First-principles data

We ran r2SCAN+rVV10 on a single Si adatom on Au(100) and found that its distance to the nearest Au atom (at the easiest hop's saddle) is 2.30 Å, its height above the clean surface's outermost atom (at the easiest hop's saddle) is 1.67 Å, its Bader charge (at the easiest hop's saddle) is 1.06 e and its magnitude of its Hirshfeld spin moment (at the easiest hop's saddle) is 0.00 μB.